Simulation summary

[hybrid DFT (HSE06)] LiO [P-6m2], (11-20) surface, 4.7 Å film: ionization potential (IP) = 4.75 eV
[HISS] Mg₃BN₃ (110) surface [P4/mmm], slab thickness = 4.4 Å: ionization potential (IP) = 5.08 eV
[DFT (r2SCAN)] YTaN₂O (110) surface [Pmc2₁], slab thickness = 12.5 Å: ionization potential (IP) = 6.01 eV
[r²SCAN+D3(BJ)] GeAsSe [C2/m], atomically thin sheet, number of layers: 3: ionization potential (IP) = 4.95 eV
[WC] La₄Br₅Cl (010) surface [C2/m], slab thickness = 4.0 Å: ionization potential (IP) = 2.44 eV
[MS-PBEl] Li2SnF6 [P42/mnm], (001) surface, 18.4 Å film: ionization potential (IP) = 8.77 eV
[rev-vdW-DF2] WMo₂Se₃Te₃ [Cm], atomically thin sheet, number of layers: 2 (remark: doubtful): ionization potential (IP) = 4.85 eV
[DFT (PBEsol)] BeZnTe₂ (010) surface [Pmc2₁], slab thickness = 21.4 Å: ionization potential (IP) = 5.04 eV
[hybrid DFT (HSE06)] CsAu₂P (010) surface [Cmcm], slab thickness = 21.6 Å: ionization potential (IP) = 3.46 eV
[vdW-DF3-opt2] Mg₂Cd₂ZnS₅ (010) surface [Cm], slab thickness = 8.0 Å: ionization potential (IP) = 6.38 eV
[rVV10] Sb₆SeTe₈ [C2/m], atomically thin sheet, number of layers: 2: ionization potential (IP) = 5.04 eV
[r²SCAN+rVV10] MnSe₂O₅ (001) surface [C2/c], slab thickness = 12.7 Å: ionization potential (IP) = 5.28 eV